DFT results

1. clean α-Al2O3(0001), top Al atom (originally bonded to 3 O) carrying 3 OCH3 (the surface has 3 H on its O atoms), 1.37 nm² cell: r²SCAN+rVV10 outward displacement of the Al atom 1.09 Å